Simulation summary

bct Sn (I4/mmm) / DFT (r2SCAN) / N(E) within ~0.2 eV of EF 0.522 states/eV per atom / average band velocity magnitude at EF 15.56 10⁵ m/s
Sr3Al2O6 (#139) / hybrid DFT (HSE06) / calculated band gap 3.64 eV; vs observed: Sr3Al2O6 (Pa-3): band gap 6.3 eV